Formula & Space group & Case & Functional & Remark & A$_{iso}$(⁶⁹Ga) [MHz] & Anisotropic part (A∥ − a$_{iso}$)/2 of the ⁶⁹Ga hyperfine interaction [MHz] \\
\hline
wurtzite GaN & P6$_3$mc & Va$_\text{Ga}$–S$_\text{N}$ center, charge -1, spin 1/2, about C1 symmetry, nucleus: Ga with 4 N at 1.93 to 1.96 Å, 1.93 Å from the atom with the most spin & r2SCAN on HSE06 geometries & the isotropic part lacks core polarization; in a test radical the isotropic part was over 25% off the all-electron value & -104 & 1.16 \\